{"formula": "Au2Rb2SSe3", "sg": "Amm2, No. 38", "xc": "PET-OMat-S (machine-learned potential)", "lowest optical phonon at the zone centre (negative if imaginary) [cm⁻¹]": 16.43}